Simulation summary

compound	method	shortest film–substrate distance [Å]	dipole-induced potential shift at the interface [eV]
film of Al(100) on CoCr2O4(110)	r²SCAN+rVV10	1.77	-0.00619
Pmmn Cu3Al(100) on P-3m1 PtS2(0001)	r²SCAN+rVV10	2.24	-0.459